{"formula": "GaAlPAs", "sg": "Pm", "xc": "PBE", "remark": "doubtful: it includes the strain energy of another functional's geometry", "E_form [eV/atom]": -0.5}
{"formula": "α-quartz SiO₂", "experiment": "formation enthalpy = -910.9 kJ/mol (low quartz (α-quartz), 298 K)", "xc": "SevenNet-0 (machine-learned potential)", "E_form [eV/atom]": -2.8}
{"formula": "TaP", "sg": "P-62m", "xc": "r²SCAN+SOC", "E_form [eV/atom]": -0.4}
{"formula": "Pd₂CaAs₂", "sg": "I4/mmm", "xc": "LDA", "remark": "doubtful: it includes the strain energy of another functional's geometry", "E_form [eV/atom]": -0.7}
{"formula": "Al₂ScInN₄", "sg": "Pm", "xc": "PBE", "E_form [eV/atom]": -1.0}
{"formula": "Sr₂SbTaO₆", "sg": "I4/m", "xc": "r²SCAN", "remark": "doubtful: it includes the strain energy of another functional's geometry", "E_form [eV/atom]": -2.7}
{"formula": "Re₂TaTi", "sg": "Pmmm", "xc": "PBEsol", "E_form [eV/atom]": -0.3}
{"formula": "Sn₄GeS₃Te₂", "sg": "R3m", "xc": "PET-OMat-S (machine-learned potential)", "E_form [eV/atom]": -0.3}